ZnCrO3 [R-3, #148] was studied in PBEsol, where its magnetic moment equals 0.40 μB per atom.